Computed values

crystal & system & functional & remark & shortest bond length Si-Ni [Å] & longest bond length Si-Ni [Å] & bond length Si-Si [Å] & bond length Si-Si (to the adsorbate) [Å] \\
\hline
bare (010) surface of NiSi (space group Pnma, b < a and b < c) & surface Si atom (bonded to 4 Ni and Si, and to Si of the adsorbate; 0.1 Å above the adsorbate-free surface's top heavy atom) beside intact adsorbed SiCl4, adsorbed at an areal density of 0.89/nm² & r2SCAN+rVV10 & the thin slab distorts; the surface is metastable, as it has a lower form; at best metastable, as a reacted form is lower & 2.28 & 2.45 & 2.49 & 2.40 \\